First-principles data

r²SCAN+rVV10//rev-vdW-DF2 gives the reaction Co(iPr-dad)2* → Co(iPr-dad)* + iPr-dad* on Si-terminated CoSi2(111) precovered with 16.1 Si per nm² (1.49 nm² cell, iPr-dad: 1,4-diisopropyl-1,4-diazabutadiene) (remark: the same calculation in rev-vdW-DF2 missed its lab check on clean surfaces' barriers; the surface itself rearranges; only an estimate, as no saddle converged; it binds differently on the clean surface) a ΔΔE_TS (covered − clean, each vs. gas phase) of 1.07 eV.
r²SCAN gives an In atom (bonded to 5 O and 1 H; to 6 O without the defect; 2.25 Å from the defect) at an O vacancy holding two H (charge 0; as two H on metals; the missing O was bonded to 4 In; nearest metals In at 2.1 Å, In at 2.2 Å, In at 2.5 Å, In at 2.5 Å and Ga at 3.6 Å) in amorphous phase of In-Ga-Zn-O with 3:1:2 cation stoichiometry (remark: not checked against measurements; a learned potential made the glass; with the core hole its sign may differ) an In 1s XPS binding energy shift (initial-state approximation) referenced to the mean of all In sites in the defect-free film of 0.44 eV and an initial-state contribution to the In 1s binding energy shift, referenced to the same atom with no defect present of 0.46 eV.
r²SCAN+rVV10 predicts that the reaction O-Ru(C5H5)* + O3 → O-Ru(C5H5O3)* (oxidant's insertion; following O-H* + RuCp2 → O-Ru(C5H5)* + CpH; the grafted Ru is bonded to one O and one OH of the surface) on silanol-terminated SiO₂(101) in the α-cristobalite structure, αOH = 4.9 OH/nm² (single silanols only) (1.63 nm² simulation cell) has a ΔZPE of reaction (separated reactants → product) of 0.14 eV.
optB88-vdW on rev-vdW-DF2 geometries gives an ordered monolayer of the phosphonic acid C6H2F5O3P (R-PO(OH)2 → RPO3H* + ½ H2, R = pentafluorophenyl) on clean Au(111) (areal density 3.92 nm⁻², 2-molecule supercell) (remark: not checked against measurements; noisy by about 0.05 eV; without the herringbone reconstruction) a φ (uncoated substrate) of 5.51 eV.
BEEF-vdW on rev-vdW-DF2 geometries gives an ordered monolayer of the thiol C6H6S (R-SH → RS* + ½ H2, R = phenyl) on bare Al(111) (remark: this kind of calculation missed its lab check) a grafting density giving the lowest per-molecule energy (of 3.63, 4.15 and 4.84) of 3.63 molecules/nm².
r²SCAN predicts that an O atom (bonded to 4 In; 3.43 Å from the defect) at an O vacancy (charge +2; the missing O was bonded to 4 In; nearest metals In at 2.1 Å, In at 2.2 Å, In at 2.4 Å, In at 2.6 Å and In at 3.5 Å) in a-InGaO (In:Ga = 3:1) (remark: not checked against measurements; a learned potential made the glass; the structure isn't a minimum in HSE06; without the cell's charged background, about 0.2 eV higher per unit of positive charge; with the core hole its sign may differ) has an O 1s XPS binding energy shift (initial-state approximation) referenced to the mean of all O sites in the defect-free film of -0.14 eV and an initial-state contribution to the O 1s binding energy shift, referenced to the same atom with no defect present of -0.03 eV.
PBEsol predicts that polar orthorhombic (Pca21) HfO2 with Sc on 12.5% of the cation sites and compensating vacancies on 3.12% of the O sites ((001) film at -2% biaxial strain, one quasi-random Hf28Sc4O62 cell, uniform polarization reversal with oxygen crossing the cation planes, through Pbcm) (remark: not checked against measurements; includes an atom's hop to another site) has a ferroelectric switching energy barrier of 148.8 meV per formula unit, an E_reversed − E_initial (dopants fixed in place) of 6.5 meV per formula unit and a ½ΔP on switching, c-axis component of 71.1 μC/cm2.
HSE06 ΔSCF on r²SCAN+rVV10 geometries gives a C atom (bonded to 2 O and C) of intact adsorbed acetic acid on am-Ta₂O₅ with a surface OH concentration of 4.7 per nm² (θ = 0.79 nm⁻²) (remark: its lab check passed, but had no case like this; one small patch, and a learned potential made the glass; the surface is metastable, as it has a lower form; at best metastable, as a reacted form is lower; less sure, as electrons probably drifted into a level that the hole pulls down) a C 1s core ionization energy (relative to the vacuum level of the surface with no adsorbate, calibrated using one experimental peak) of 294.57 eV.
r²SCAN + transition-state theory predicts that hydrogen interstitial defect in amorphous In-Ga-Sn oxide of metal composition In:Ga:Sn = 4:1:1 (averaged over sites) (remark: a learned potential made the glass; not checked against measurements) has a log10(k/s⁻¹) for the lowest-barrier proton transfer between O atoms at 100 °C, q = +1 of 3.9, a log10(k/s⁻¹) for the lowest-barrier proton transfer between O atoms at 250 °C, q = +1 of 6.5 and a log10(k/s⁻¹) for the lowest-barrier proton transfer between O atoms at 400 °C, q = +1 of 8.0.
HSE06 on r²SCAN+rVV10 geometries predicts that polar Pca2₁ Hf₀.₇₅Zr₀.₂₅O₂ containing Ga on 6.25% of cation sites together with compensating O-site vacancies on 1.56% of O sites (no applied stress, Hf₂₃Zr₇Ga₂O₆₃ quasirandom supercell (one configuration), homogeneous reversal via polar-spacer layer interchange) (remark: not checked against measurements; the band's highest image may be no saddle; may be too low, as this method's own top may lie elsewhere; another path to the same state is lower) has a ferroelectric switching energy barrier of 29.6 meV per formula unit.
r²SCAN+rVV10 predicts that the ligand transfer O* + SO2Cl2 → O-SO2Cl* + Cl*, which hands Cl to a top Sc atom (originally bonded to 5 O) on pristine bixbyite Sc₂O₃(111) surface (in-plane supercell area: 1.67 nm2) (remark: the ligand ends on another atom) has a product-state Cl-Sc distance between the atoms intended to bond of 4.26 Å and a length of the newly formed S-O bond in the product of 1.53 Å.
RPBE//rev-vdW-DF2 gives SiCl₄ adsorbed on the mixed cobalt/silicon-terminated (100) face of CoSi already covered with 3.4 CH₂CHCH₂ species per square nanometer (periodic surface cell of 1.17 square nanometres) (remark: the same calculation in rev-vdW-DF2 missed its lab check on clean surfaces) a chemisorption or physisorption energy (negative if bound) of 0.35 eV.
r²SCAN with semicore states gives an O atom (bonded to 2 In and 1 Zn at 1.95 to 2.07 Å) in amorphous In-Ga-Zn oxide (In:Ga:Zn = 2:1:2) (defect-free, quenched sample 7) (remark: such values missed their lab check; a learned potential made the glass; the sign means little, as η is near 1) a ¹⁷O QCC (C_Q) of 5.04 MHz.
r²SCAN on HSE06 geometries predicts that an In–Mn defect pair (In_Ga–Mn_Ga) in gallium(III) nitride (charge q = 0, electron spin 2, symmetry ≈ Cs) has a N↑ − N↓ summed over all Ga atoms of 0.12 electrons, a N↑ − N↓ summed over all In atoms of 0.01 electrons, a N↑ − N↓ summed over all Mn atoms of 3.70 electrons and a N↑ − N↓ summed over all N atoms of 0.18 electrons.
HSE06 gives a Hf–Li defect pair (Hf_Ga–Li_Ga) in monoclinic gallium(III) oxide (charge +1, spin 1, on the Ga site with 4 O at a mean 1.84 Å and the Ga site with 6 O at a mean 2.00 Å, about C1 symmetry, nucleus: Ga with 6 O at 1.92 to 2.09 Å, 2.02 Å from the atom with the most spin) (remark: the isotropic part lacks core polarization) a principal value of A(⁶⁹Ga) closest to zero of -31.6 MHz, an intermediate-magnitude principal value of the ⁶⁹Ga hyperfine tensor of -31.7 MHz and a ⁶⁹Ga principal hyperfine coupling constant (largest in magnitude) of -32.6 MHz.
DD-PBE0 on HSE06 geometries gives a Mg–Sn defect pair (Mg_Hf–Sn_Hf) in monoclinic hafnia (P2₁/c, #14) (charge -1, spin 1/2, about C1 symmetry, nucleus: Hf with 7 O at 2.03 to 2.21 Å, 2.17 Å from the atom with the most spin) (remark: this charge is never the stable one; the isotropic part lacks core polarization) a ¹⁷⁷Hf isotropic hyperfine parameter a_iso of -19.2 MHz and a ¹⁷⁷Hf dipolar HFC A_dip (A∥ = A_iso + 2A_dip) of -0.83 MHz.
rev-vdW-DF2 with HSE06 band edges predicts that an interstitial K atom (Kᵢ) in tausonite (STO) (each chemical potential set to the energy per atom of the pure element) (remark: a lower state may be missing; not checked against measurements) has a formation energy for EF in the middle of the band gap of 4.14 eV and a thermodynamically stable charge state at EF = E_VBM + Eg/2 of 1 e.
HSE06 gives a Mo atom occupying a Ga lattice site (Mo_Ga) in gallium(III) phosphide (global-minimum configuration found for each charge state) (remark: not checked against measurements) a relaxation volume for q = -1, EF at the VBM of 0.8 Å³, a relaxation volume in charge state -1 with the Fermi level at the conduction band minimum of 4.0 Å³, a strain derivative of the defect formation energy, dE_f/dε, for biaxial tension in the (001) plane, q = -1, EF at the VBM of -5 meV/% and a strain coefficient of the formation energy for uniaxial stress along [110], tension positive, charge state q = -1, EF = VBM of -2 meV/%.
r²SCAN ΔSCF predicts that an O atom (neighbours Ga at 1.84 Å (which has 4 O), Ga at 1.95 Å (5 O), Ga at 2.06 Å (5 O); 3.13 Å from the defect) at an O vacancy (charge 0; the missing O was bonded to 1 In, 1 Ga and 1 Zn; nearest metals Ga at 1.5 Å, In at 1.6 Å, Zn at 2.2 Å, Ga at 3.3 Å and Ga at 3.6 Å) in amorphous phase of In-Ga-Zn-O with 1:4:1 cation stoichiometry (remark: not checked against measurements; a learned potential made the glass) has an O 1s core-level binding energy shift relative to the O average in the defect-free film of 0.20 eV.
r²SCAN predicts that Sn on Si's site at the C core of the 90° Shockley partial in SiC (F-43m) (Burgers vector 1/6⟨112⟩, line along ⟨110⟩, glide plane (111), core structure: glide set, with the double-period reconstruction, one defect per 12.3 Å of line) has a nearest-neighbor distance of Sn at the dislocation core, charge state 0 of 2.10 Å, a Loewdin partial charge of the tin atom at the dislocation core, for overall defect charge 0 of 1.09 e, a distance r from the core center, most stable site, charge state 0 of 3.6 Å and an excess Voronoi volume, in the undecorated dislocation core, of the lowest-energy site for defect charge 0 of 6.6 %.
HSE06 gives near-interface C_O after H addition in a stack of amorphous Al₂O₃ on (001)-oriented bixbyite In₂O₃ (0.4 Å into the a-Al₂O₃ from interface 1) (remark: one site in one model; the passivant doesn't stay bonded at the defect; its depth differs with its charge) a net magnetic moment (spin only) in charge state +7 of 0.00 Bohr magnetons.
r²SCAN predicts that an S atom taking the place of an N dangling-bond atom backed by two Si and one Ga, near the interface of Si₃N₄ deposited on polar-face GaN (1.3 Å deep in a-Si₃N₄ on Ga-face GaN (0001), interface 1) (remark: one site in one model; shallow levels aren't counted) has a lowest-energy charge state over the entire GaN bandgap of 0.00 e.
LDA predicts that holmium-doped tetragonal Hf₀.₅Zr₀.₅O₂ (space group P42/nmc) with Ho on 6.25% of its cation sites and compensating vacancies on 1.56% of its O sites (no applied stress, one SQS realization with cell contents Hf₁₅Zr₁₅Ho₂O₆₃) (remark: the same calculation in r2SCAN+rVV10 missed its lab check) has a relative energy with respect to the ferroelectric Pca2_1 phase of 2.0 meV per formula unit.
harmonic transition-state theory on RPBE//rev-vdW-DF2 gives the MoSi₂(110) surface step SiI₂OH(a) → SiIOH(a) + I(a) (tetragonal phase, Mo/Si-terminated) a base-10 logarithm of the forward reaction rate constant in s⁻¹ at 200 °C of 11.3, a base-10 logarithm of the forward reaction rate constant in s⁻¹ at 300 °C of 11.5, a base-10 logarithm of the forward reaction rate constant in s⁻¹ at 400 °C of 11.6 and a log10 of the reverse rate coefficient in s⁻¹ per surface site at 300 °C, for unit coverages of the reacting species of 11.5.